| Crystal | System | Theory | Remark | Principal ²⁹Si hyperfine value (smallest in size) [MHz] | Principal ²⁹Si hyperfine value (middle in size) [MHz] | Principal ²⁹Si hyperfine value (largest in size) [MHz] |
|---|---|---|---|---|---|---|
| 4H-carborundum | Os replacing Si (OsSi), 4H polytype, charge +1, spin 1/2, on the quasi-cubic site of Si, about Cs symmetry, nucleus: Si with 4 C at 1.87 to 1.90 Å, 3.14 Å from the atom with the most spin, mean of 2 alike | HSE06 | the isotropic part lacks core polarization | -21.4 | -21.7 | -31.8 |
| cubic diamond (carbon) | Mg-Si pair (MgC–SiC), charge +1, spin 1/2, about Cs symmetry, nucleus: Si with 3 C at 1.82 Å and 1 Mg at 2.23 Å, part of the defect, 2.38 Å from the atom with the most spin | HSE06 | probably depends on the cell's size; the isotropic part lacks core polarization | 45.0 | 45.4 | 51.8 |